low-density a-InGaZnO4 model with ρ = 5.24 g·cm⁻³, O atom (bonded to 2 Ga and 1 Zn at 1.77 to 1.94 Å), no defects, quench #1
functional: r2SCAN
remark: such values missed their lab check; a learned potential made the glass
C_Q(¹⁷O): 4.80 MHz
EFG tensor asymmetry: 0.57